Calculated properties

| Formula | Space group | Case | Method | IP [eV] |
|---|---|---|---|---|
| (001)-oriented tetragonal Rb₃Cd₂Cl₇ surface | I4/mmm | 13.1-Å-thick slab | PBEsol | 5.98 |
| (112̄0)-oriented rhombohedral ordered In₀.₆Al₀.₄P₀.₆Sb₀.₄ surface | R3m | 8.4-Å-thick slab | r2SCAN | 5.23 |